formula; space group; system; functional; ionization potential (IP) [eV]
Cd2ZnS3; P3m1; (11-20) surface, 4.1 Å film; PBE; 6.1